Computed values

CaNi2As2(103) surface (No. 139), terminated by Ni over As; DFT (r2SCAN); tensile surface stress averaged over directions: 1.3 N/m
Al4SiO8 (No. 12), O vacancy, Wyck. 4i, x/a = 0.36, y/b = 0, z/c = 0.54; r²SCAN with HSE06 band edges (remark: further charges may be stable); transition level above valence band (+2/0): 3.63 eV; transition level below conduction band (+2/0): 3.00 eV
hexagonal InGaO3 (No. 194), Ga vacancy, at the allowed chemical potentials that minimize its formation energy; r²SCAN with HSE06 band edges; formation energy with Fermi level at valence band top (charge -3): 12.19 eV
α-quartz SiO2, Ag_i migration, singly positive; hybrid DFT (HSE06) (remark: this method missed its lab check); migration barrier (along [0 0 1]): 0.06 eV